First-principles data

Q: What does BEEF-vdW give for trigonal AuIn₂Ni(10-10) (space group P-3m1, No. 164) (film 7.2 angstroms in thickness)?
A: The work function is 4.15 eV.

Task: estimate the GGA-PBEsol result for tetragonal In₂Ni₄Sr (space group I4/mcm, No. 140).
Answer: density of states within about 0.4 eV of the Fermi level 0.899 states/eV per atom, shear modulus (Hill average) 30.25 GPa, Young's modulus (Hill average) 81.30 GPa, elastic constant C11 128.6 GPa, elastic constant C12 53.54 GPa and elastic constant C13 66.36 GPa

Task: estimate the vdW-DF-cx result for orthorhombic Mo₂RhTa₃(010) (space group Cmmm, No. 65) (film 20.1 angstroms in thickness).
Answer: work function 4.53 eV

Q: What does r²SCAN give for orthorhombic Br₂Li₅N(010) (space group Immm, No. 71) (film 12.0 angstroms in thickness)?
A: The ionization potential is 3.21 eV.

Task: estimate the r²SCAN result for S-site P (site 3 of 3) in monoclinic ordered CdS₀.₆Te₀.₄ (space group Cm, No. 8) (1 out of 9).
Answer: theoretical widest gap near the Fermi level 0.985 eV and theoretical gap between filled and empty levels 0.000 eV
When CdS0.6Te0.4 (alloy) is measured, the optical gap is 1.54 eV (film, direct allowed transition, Tauc plot).

Q: What does PET-OMat-S (machine-learned potential) give for Cr-site Zr in C15 Cr₂Nb (space group Fd-3m, No. 227) (1 out of 16)?
A: The substitution energy is 1.28 eV.

Q: What does r²SCAN+rVV10 give for tetragonal AlTi₂W(110) (space group P4/mmm, No. 123) (film 4.6 angstroms in thickness)?
A: The surface energy is 2.57 J/m².

Q: What does HSE give for tetragonal AsBaCu(110) (space group I4₁md, No. 109) (film 6.2 angstroms in thickness)?
A: The theoretical band gap is 1.17 eV.

Task: estimate the MS0 result for cubic AgCu₄Dy (space group F-43m, No. 216) (remark: doubtful).
Answer: density of states within about 0.4 eV of the Fermi level 1.030 states/eV per atom and spin polarisation near the Fermi level -54.35 %

Task: estimate the r²SCAN result for rhombohedral As₂AuCs₃K₂(11-20) (space group R-3m, No. 166) (film 8.9 angstroms in thickness).
Answer: ionization potential 2.21 eV

Task: estimate the PET-MAD-S 1.6 (machine-learned potential) result for monoclinic BiGaSr₄ (space group C2/c, No. 15).
Answer: lowest optical phonon at the zone centre (negative if imaginary) -70.78 cm⁻¹

Q: What does r²SCAN+rVV10 give for orthorhombic SeSi (space group Cmc2₁, No. 36)?
A: The lattice constant a is 3.506 Å, the lattice constant b is 14.04 Å, the lattice constant c is 3.965 Å, the density is 3.644 g/cm³, the mean distance to the nearest neighbour is 2.302 Å and the mean distance from Se to its 2 nearest neighbours is 2.302 Å.

Task: estimate the r²SCAN result for P substituting for O (site 2 of 2) in Sc3AlO6 (space group R-3) (1 in 24).
Answer: net spin moment of the cell 1 μB and largest spin moment on one atom 0.454 μB

Task: estimate the r²SCAN result for Zr-site Hf in cubic NiPdSnZr (space group F-43m, No. 216) (1 out of 8).
Answer: density of states within about 0.4 eV of the Fermi level 0.474 states/eV per atom

Task: estimate the HISS result for monoclinic AgO₂Pt(110) (space group C2/m, No. 12) (film 8.8 angstroms in thickness).
Answer: theoretical smallest direct gap 0.871 eV

Task: estimate the GGA-PBEsol result for a neutral In antisite on the Mg site in hexagonal InMg₃ (space group P6₃/mmc, No. 194) (24-atom supercell, In-rich conditions).
Answer: defect formation energy -0.14 eV

Task: estimate the PET-OMat-S (machine-learned potential) result for rhombohedral Ag₂Co₃PdSb₆ (space group R-3, No. 148).
Answer: energy of formation -0.12 eV per atom

Q: What does PBE0@PBE give for a sheet of InS?
A: The ionization potential is 7.19 eV.

Task: estimate the PET-OMAD-S (machine-learned potential) result for tetragonal In₂Mg₅Pd (space group I4/mmm, No. 139).
Answer: energy of formation -0.22 eV per atom

Q: What does r²SCAN give for Ge-site Pb (4-fold site) in tetragonal BaGe₃Ir (space group I4mm, No. 107) (1 out of 15)?
A: The lattice constant a is 4.605 Å, the lattice constant c is 10.31 Å, the mean distance from the doped site to its 4 nearest neighbours is 2.816 Å and the change in volume per atom is 2.559 %.

Q: What does GGA-PBEsol give for monoclinic C₄Si₃W(010) (space group Cm, No. 8) (film 4.6 angstroms in thickness)?
A: The surface energy is 2.22 J/m².

Q: What does PET-OMat-S (machine-learned potential) give for trigonal Al₆Cu₂Mo₃Nb (space group P3m1, No. 156)?
A: The transverse speed of sound in a polycrystal is 3.740 km/s and the elastic Debye temperature is 506.6 K.

Q: What does mBEEF give for monoclinic AlNb₂TaV₂ (space group C2/m, No. 12)?
A: The theoretical band gap is 0.00 eV.

Q: What does GGA-PBEsol give for Mn-site vanadium in AlB2-type B₂Mn (space group P6/mmm, No. 191) (1 out of 8)?
A: The substitution energy is -0.89 eV.